Calculated properties

* AgC₈Ti₇ (Fmmm, no. 69), near pair: HSE06 (remark: doubtful: it includes the strain energy of another functional's geometry) interaction energy of the pair (negative for attraction) -0.037 eV
* Au₈Cu₇Mo (I4/mmm, no. 139), middle one of the dopant pairs: HSE06 (remark: doubtful: it includes the strain energy of another functional's geometry) interaction energy of the pair (negative for attraction) -1.889 eV
* Mo₂Si₁₆W₉ (C2, no. 5), middle one of the dopant pairs: PET-OMAD-S (machine-learned potential) interaction energy of the pair (negative for attraction) -0.592 eV
* Cd₄P₇Te (P1, no. 1), middle one of the dopant pairs: r²SCAN-L (remark: doubtful: it includes the strain energy of another functional's geometry) interaction energy of the pair (negative for attraction) -0.929 eV
* AlS₉Ti₈ (Cc, no. 9), middle one of the dopant pairs: r²SCAN+D3(BJ) (remark: doubtful: the cell, or its vacuum, may be too small for this result) interaction energy of the pair (negative for attraction) 0.082 eV
* Sc15Mo3N16F2 (P-1), close pair: PET-OMAD-S (machine-learned potential) interaction energy of the pair (negative for attraction) 0.600 eV
* Al₄Ga₄N₇O (Cm, no. 8), distant dopant pair: HSE06 (remark: doubtful: it includes the strain energy of another functional's geometry) interaction energy of the pair (negative for attraction) 0.166 eV
* AsHfMoSi₇W₂ (Cmmm, no. 65), distant dopant pair: HSE06 (remark: doubtful: it includes the strain energy of another functional's geometry) interaction energy of the pair (negative for attraction) 0.117 eV
* Ag₃Bi₈CdS₁₅ (Cm, no. 8), distant dopant pair: CHGNet 0.3.0 (machine-learned potential) interaction energy of the pair (negative for attraction) 0.016 eV
* P₂Sb₁₂Se₁₄Te₇ (P1, no. 1), near pair: HSE06+D3(BJ) (remark: doubtful: it includes the strain energy of another functional's geometry) interaction energy of the pair (negative for attraction) 0.022 eV
* Ni₇PdPt₈ (Fmmm, no. 69), near pair: HSE06 (remark: doubtful: it includes the strain energy of another functional's geometry) interaction energy of the pair (negative for attraction) -0.005 eV
* Pt₅SSe₇Te₂ (P1̄, no. 2), distant dopant pair: PET-MAD-S 1.6 (machine-learned potential) (remark: doubtful: it includes the strain energy of another functional's geometry) interaction energy of the pair (negative for attraction) -0.002 eV
* Li₆Nb₂O₆P (P1, no. 1), distant dopant pair: WC (remark: doubtful: it includes the strain energy of another functional's geometry) interaction energy of the pair (negative for attraction) -0.033 eV
* BrCl₁₁Cs₄Rh₂Tl₂ (P4mm, no. 99), distant dopant pair: TM (remark: doubtful: it includes the strain energy of another functional's geometry) interaction energy of the pair (negative for attraction) 0.053 eV
* B₄Fe₇Pd (Imma, no. 74), middle one of the dopant pairs: HSEsol (remark: doubtful: it includes the strain energy of another functional's geometry) interaction energy of the pair (negative for attraction) -0.131 eV
* BeTe₉Zn₈ (R3m, no. 160), distant dopant pair: HISS (remark: doubtful: it includes the strain energy of another functional's geometry) interaction energy of the pair (negative for attraction) -0.057 eV
* Ca₃Cs₃I₈Se (Cm, no. 8), distant dopant pair: PET-OMat-S (machine-learned potential) interaction energy of the pair (negative for attraction) 0.560 eV
* LuIn8As9 (Cm), middle pair: PBEsol interaction energy of the pair (negative for attraction) -0.051 eV
* Ge₂Na₂O₆SZr (P1, no. 1), near pair: r²SCAN+D3(BJ) (remark: doubtful: the reference from which the result counts may be unsound) interaction energy of the pair (negative for attraction) 0.212 eV
* Al₃As₉GaIn₅ (P1, no. 1), near pair: r2SCAN interaction energy of the pair (negative for attraction) -0.004 eV
* Yb9Si13Ge2 (P1), close pair: PET-OMat-S (machine-learned potential) interaction energy of the pair (negative for attraction) -0.228 eV
* Hf₉S₁₆Se₂ (C2/m, no. 12), near pair: PET-OMat-S (machine-learned potential) (remark: doubtful: it includes the strain energy of another functional's geometry) interaction energy of the pair (negative for attraction) 0.009 eV
* Mg4FePt5Pd4 (Cc), far pair: HISS (remark: doubtful: it includes the strain energy of another functional's geometry) interaction energy of the pair (negative for attraction) 0.277 eV
* Na₂H₆N₄C₄O₅F (Cm, no. 8), near pair: LDA (remark: doubtful: it includes the strain energy of another functional's geometry) interaction energy of the pair (negative for attraction) -1.496 eV
* Ag₅Al₁₀Cd (Cm, no. 8), near pair: MACE-MPA-0 (machine-learned potential) (remark: doubtful: the cells may differ in a second way, such as a distortion that only some of them made, so their differences needn't come from the stated change) interaction energy of the pair (negative for attraction) -0.074 eV
* Zr2Sn4S5ClSe6 (P3m1), middle pair: mBEEF (remark: doubtful: it includes the strain energy of another functional's geometry) interaction energy of the pair (negative for attraction) 0.204 eV
* NaGa5S9 (P1), far pair: LDA (remark: doubtful: it includes the strain energy of another functional's geometry) interaction energy of the pair (negative for attraction) 0.920 eV
* ClHf₃Se₉TiZr, ultrathin sheet, near pair: PET-OMAD-S (machine-learned potential) (remark: doubtful) interaction energy of the pair (negative for attraction) 0.163 eV
* Be7FeCu8 (Fd-3m), far pair: LDA (remark: doubtful: it includes the strain energy of another functional's geometry) interaction energy of the pair (negative for attraction) 0.256 eV
* CuN₉Ta₈ (R3m, no. 160), middle one of the dopant pairs: PET-OMAD-S (machine-learned potential) interaction energy of the pair (negative for attraction) 0.315 eV
* Au4MgIn7 (Fd-3m), far pair: PET-MAD-S 1.6 (machine-learned potential) interaction energy of the pair (negative for attraction) 0.134 eV
* C₁₂Mg₇Re (C2/m, no. 12), near pair: HISS (remark: doubtful: it includes the strain energy of another functional's geometry) interaction energy of the pair (negative for attraction) 0.039 eV